{"compound": "Ba3TaNbO8", "space_group": "R3m", "method": "r2SCAN+D3(BJ)-ATM", "atomic volume [A^3/atom]": 17.3}
{"compound": "B19 VPt", "space_group": "Pmma", "system": "-0.8% uniaxial strain along [010]", "method": "r2SCAN meta-GGA", "remark": "without LO-TO splitting", "highest phonon wavenumber at q = 0 (without LO–TO splitting) [cm⁻¹]": 257}
{"compound": "LiRbHgTe", "space_group": "F-43m", "method": "DFT (PBEsol)", "remark": "without LO-TO splitting", "highest phonon wavenumber at q = 0 (without LO–TO splitting) [cm⁻¹]": 123}
{"compound": "LiAgS", "space_group": "F-43m", "method": "r2SCAN meta-GGA", "hole effective mass (harmonic mean over directions) [mₑ]": 0.393}
{"compound": "SnSiGe3", "space_group": "C2/m", "method": "r2SCAN meta-GGA", "average distance between Si and its 4 nearest neighbours [Å]": 2.423, "average distance between Ge and its 4 nearest neighbours [Å]": 2.510}
{"compound": "ZnBr3", "space_group": "C2", "method": "HSE06 hybrid DFT", "remark": "doubtful", "electron band mass [mₑ]": 1.93}
{"compound": "Mo2Co3Ag", "space_group": "P-6m2", "method": "MACE-MPA-0 (machine-learned potential)", "lowest optical phonon frequency at Γ (imaginary shown as negative) [cm⁻¹]": 48.79}
{"compound": "PbZn3Se2Te2", "space_group": "Cm", "method": "HISS", "atomic volume [A^3/atom]": 28.3}
{"compound": "Pb5SnSe3Te3", "space_group": "P3m1", "method": "DFT (PBEsol)", "remark": "doubtful: the gap is so narrow that the bands may be inverted", "electron band mass [mₑ]": 0.10}
{"compound": "Nb3CoAl3Ga2", "space_group": "P-62m", "system": "lattice parameters set to Nb3CoAl3Si2 values", "method": "DFT (PBEsol)", "density of states within about 0.2 eV of the Fermi energy [states/eV per atom]": 0.950, "spin polarisation in the vicinity of the Fermi level [%]": -8.36, "largest atomic spin magnetic moment [μ_B]": 0.362}
{"compound": "SrBi2ZrO6", "space_group": "R3", "system": "at 6 GPa", "method": "DFT (PBEsol)", "calculated lowest direct band-gap energy E_dir [eV]": 3.076}
{"compound": "AuPd4", "space_group": "I4/mmm", "method": "r2SCAN meta-GGA", "theoretical density [g/cm3]": 13.30, "nearest-neighbor distance averaged over all atoms [Å]": 2.722, "lattice constant a [Å]": 3.269, "c-axis length [Å]": 14.54, "first-shell ⟨d⟩ at the Pd site [Å]": 2.893}
{"compound": "TlCdInBr6", "space_group": "P312", "method": "MACE-MPA-0 (machine-learned potential)", "shear modulus (VRH average) [GPa]": 5.67, "aggregate Young's modulus Y (VRH) [GPa]": 14.93, "C11 [GPa]": 29.13, "C12 [GPa]": 14.67, "C13 [GPa]": 8.52, "C33 [GPa]": 13.42}
{"compound": "Ba2RuAlO6", "space_group": "Fm-3m", "method": "rev-vdW-DF2", "remark": "not the ground state", "net magnetization [μ_B/atom]": 0.29}
{"compound": "Au2Pd", "space_group": "I4/mmm", "method": "vdW-DF3-opt2", "density of states within about 0.2 eV of the Fermi energy [states/eV per atom]": 0.289, "mean Fermi velocity ⟨v_F⟩ [10⁵ m/s]": 9.392}
{"compound": "Sc2GaN3", "space_group": "C2/c", "system": "on the lattice of Sc2InN3", "method": "HSE06 hybrid DFT", "calculated band gap [eV]": 2.14}
{"compound": "Ti2TaAl3", "space_group": "Cmmm", "method": "PET-OMAD-S (machine-learned potential)", "incompressibility [GPa]": 119}
{"compound": "strontium metavanadate", "space_group": "C2/m", "method": "r2SCAN+D3(BJ)", "remark": "without LO-TO splitting", "highest phonon wavenumber at q = 0 (without LO–TO splitting) [cm⁻¹]": 927}
{"compound": "BaPd2Al", "space_group": "P63/mmc", "method": "r2SCAN meta-GGA", "basal-plane ρ_e-ph at 300 K [micro-ohm cm]": 15.68, "ρ_ph(300 K) along c [micro-ohm cm]": 110.8, "λ_ep": 0.349, "mean free path l_e of conduction electrons at 300 K [nm]": 7.792}
{"compound": "NaBrF2", "space_group": "P63/mmc", "system": "lattice parameters set to NaClF2 values", "method": "HSE06 hybrid DFT", "calculated band gap [eV]": 3.13}
{"compound": "Mg6Au2Pd", "space_group": "P-3m1", "method": "DFT (PBEsol)", "formation energy [eV/atom]": -0.44}
{"compound": "In4GaP4As", "space_group": "I-4m2", "system": "at 1 GPa", "method": "r2SCAN meta-GGA", "lattice constant a [Å]": 4.115, "c-axis length [Å]": 29.25, "theoretical density [g/cm3]": 4.882, "nearest-neighbor distance averaged over all atoms [Å]": 2.506}
{"compound": "Ti3PtSe8", "space_group": "P-3m1", "method": "rVV10", "incompressibility [GPa]": 41}
{"compound": "TaPd5", "space_group": "P2/m", "method": "r2SCAN meta-GGA", "lattice constant a [Å]": 3.948, "cell length b [Å]": 3.961, "c-axis length [Å]": 6.144, "theoretical density [g/cm3]": 13.01, "nearest-neighbor distance averaged over all atoms [Å]": 2.720, "average distance between Ta and its 12 nearest neighbours [Å]": 2.751}
{"compound": "1T-PtS2", "space_group": "P-3m1", "method": "SevenNet-0+D3(BJ) (machine-learned potential)", "max. Γ phonon freq. (computed cell) [cm⁻¹]": 348.4}
{"compound": "FeNi5Te6", "space_group": "R-3", "method": "SevenNet-0 (machine-learned potential)", "shear modulus (VRH average) [GPa]": 11.75, "aggregate Young's modulus Y (VRH) [GPa]": 34.00, "max. Γ phonon freq. (computed cell) [cm⁻¹]": 175.1, "alloy formation enthalpy from the P63/mmc parent compounds FeTe and NiTe [meV atom⁻¹]": -4.360, "Poisson's ratio (Voigt–Reuss–Hill average)": 0.447, "isotropic aggregate V_P [km/s]": 3.824}
{"compound": "InGa3NAs3", "space_group": "Cm", "method": "DFT (PBEsol)", "atomic volume [A^3/atom]": 20.7}
{"compound": "Sc4PN3", "space_group": "Pm-3m", "method": "HSE06 hybrid DFT", "atomic volume [A^3/atom]": 13.3}
{"compound": "Ba2Ir2Zn", "space_group": "Immm", "method": "HSE06 hybrid DFT", "calculated band gap [eV]": 0.00}
{"compound": "HfZrTa2Si2", "space_group": "I4mm", "method": "TM", "atomic volume [A^3/atom]": 17.7}
{"compound": "Sc3VO6", "space_group": "R3", "method": "BLYP", "largest atomic spin magnetic moment [μ_B]": 1.702}
{"compound": "Hf2Ti2Al3", "space_group": "P6/mmm", "method": "PET-OMat-S (machine-learned potential)", "shear modulus (VRH average) [GPa]": 66.54, "aggregate Young's modulus Y (VRH) [GPa]": 164.6, "C11 [GPa]": 211.8, "C12 [GPa]": 45.12, "C13 [GPa]": 60.46, "C33 [GPa]": 183.9}